Simulation summary

Formula & Case & Theory & Remark & Shortest bond length Al-O [Å] & Longest bond length Al-O [Å] & Bond length Al-Br (to the adsorbate) [Å] \\
\hline
clean α-Al₂O₃(11̄02) surface & surface Al atom (bonded to 5 O, and to Br of the adsorbate; 0.1 Å below the adsorbate-free surface's top heavy atom) beside reacted HBr (split into Br (on Al) and H (on O)), θ = 0.82 nm⁻² & r2SCAN+rVV10 & other products may be lower & 1.78 & 2.17 & 2.41 \\